DFT results

According to r²SCAN, trigonal V5Ge [P-3c1] has a compression modulus of 194 GPa.